Task: estimate the r2SCAN+rVV10, averaged at 300 K result for alpha-CsPbI3 in Pm-3m.
Answer: ⟨mh*⟩ 0.15 m_e

Task: estimate the r2SCAN, averaged at 300 K result for reidite (O₄SiZr).
Answer: ⟨mh*⟩ 2.21 m_e